First-principles data

## YTi2Co3 in P4/mmm, Hf substituting for Ti, 1 in 8
r2SCAN results
mean density of states in a window of roughly ±0.4 eV centred on EF: 0.440 states/eV per atom
spin polarization P close to the Fermi level: 47.41 %
net spin magnetization integrated over the cell: 8.868 Bohr magnetons
largest local magnetic moment (spin contribution): 1.354 Bohr magnetons

## Ir7Zn in Fm-3m, cubic, neutral Zn_Ir center (next to 12 Ir), 32-atom cell
r2SCAN+SOC results
mean density of states in a window of roughly ±0.4 eV centred on EF: 0.788 states/eV per atom

## SrPdP in P63/mmc, hexagonal
vdW-DF3-opt1 results
remark: doubtful
mean density of states in a window of roughly ±0.4 eV centred on EF: 0.553 states/eV per atom

## Re4Al11 in P-1, triclinic
r2SCAN+SOC results
mean density of states in a window of roughly ±0.4 eV centred on EF: 0.205 states/eV per atom

## Fe2Pt3Cu in P4/mmm, tetragonal
r2SCAN results
mean density of states in a window of roughly ±0.4 eV centred on EF: 0.595 states/eV per atom
spin polarization P close to the Fermi level: -43.00 %
largest local magnetic moment (spin contribution): 3.217 Bohr magnetons

## TaMo2B2 in P4/mbm, tetragonal
TM results
mean density of states in a window of roughly ±0.4 eV centred on EF: 0.462 states/eV per atom

## Ta3V3Rh2 in R32, rhombohedral, neutral v_Rh center, 32-atom cell
r2SCAN+SOC results
mean density of states in a window of roughly ±0.4 eV centred on EF: 0.916 states/eV per atom

## Hf2WCr3 in R-3m, rhombohedral
r2SCAN+rVV10 results
mean density of states in a window of roughly ±0.4 eV centred on EF: 0.585 states/eV per atom

## CaRh6As4 in P-6m2, neutral As vacancy (6-fold site), 33-atom cell
HSEsol results
mean density of states in a window of roughly ±0.4 eV centred on EF: 0.322 states/eV per atom

## RhCoP in P4/nmm, tetragonal, neutral P_Co center, 24-atom cell
SOGGA results
mean density of states in a window of roughly ±0.4 eV centred on EF: 0.554 states/eV per atom

## Ti6GaSn2 in P31m, trigonal
HSE06 results
mean density of states in a window of roughly ±0.4 eV centred on EF: 0.601 states/eV per atom

## B1 tantalum carbide, Sc_Ta center, 1 in 27
mBEEF results
mean density of states in a window of roughly ±0.4 eV centred on EF: 0.279 states/eV per atom

## Ti3Nb2VN6 in Pmm2
PBEsol results
mean density of states in a window of roughly ±0.4 eV centred on EF: 0.498 states/eV per atom

## Ru2PtAl3 in Cmmm
r2SCAN+SOC results
mean density of states in a window of roughly ±0.4 eV centred on EF: 0.323 states/eV per atom

## VAl12 in Im-3, cubic, Ga_Al center, 1 in 24
HSE06 results
mean density of states in a window of roughly ±0.4 eV centred on EF: 0.412 states/eV per atom

## In3Al2N3As2 in Cm, monoclinic, neutral V_Al center (3-fold site), 30-atom cell
PBEsol results
mean density of states in a window of roughly ±0.4 eV centred on EF: 0.259 states/eV per atom

## manganese mononitride in I4/mmm, tetragonal, S_N center, 1 in 16
optB88-vdW results
mean density of states in a window of roughly ±0.4 eV centred on EF: 0.640 states/eV per atom
spin polarization P close to the Fermi level: -0.31 %
net spin magnetization integrated over the cell: 0.569 Bohr magnetons
largest local magnetic moment (spin contribution): 2.974 Bohr magnetons

## Nb2Si3C5 in P3m1, trigonal, neutral V_C center (site 1 of 5), 40-atom cell
vdW-DF-C09 results
mean density of states in a window of roughly ±0.4 eV centred on EF: 0.330 states/eV per atom

## Cu4Al3 in R-3, neutral Al-on-Cu antisite (next to 6 Al and 8 Cu), 28-atom cell
r2SCAN results
mean density of states in a window of roughly ±0.4 eV centred on EF: 0.234 states/eV per atom

## Ag15In4Bi in P4/mmm, tetragonal, neutral V_In center (site 2 of 2), 40-atom cell
r2SCAN+SOC results
mean density of states in a window of roughly ±0.4 eV centred on EF: 0.302 states/eV per atom

## Sc3Pd2Al3Si in P31m, trigonal, neutral Pd_Sc center, 54-atom cell
PBEsol results
mean density of states in a window of roughly ±0.4 eV centred on EF: 0.461 states/eV per atom

## Pt4Ni2GeSi2 in Pm, monoclinic
PBEsol results
mean density of states in a window of roughly ±0.4 eV centred on EF: 0.281 states/eV per atom

## Zr3Ta2AlC2 in P3m1, neutral Ta vacancy (site 1 of 2), 32-atom cell
vdW-DF-cx results
mean density of states in a window of roughly ±0.4 eV centred on EF: 0.603 states/eV per atom

## Mg3PdGa2Al3 in P31m, trigonal, neutral V_Mg center, 27-atom cell
r2SCAN results
mean density of states in a window of roughly ±0.4 eV centred on EF: 0.353 states/eV per atom